Task: estimate the vdW-DF2 result for CoCp(CO)2 adsorbed on bare Pd(111) (coverage 0.95 per nm², intact).
Answer: shortest interfacial C-Pd bond, adsorbate C to substrate Pd 2.07 Å